First-principles data

Within r2SCAN+rVV10, the reaction O-H* + PCl3 → O-PCl2* + HCl on amorphous HfO2 with 6.7 OH per nm² (1.19 nm² cell) (remark: one patch of a glass that a learned potential made; other bonds change too) is found to have a length of the new P-O bond in the product of 1.56 angstrom.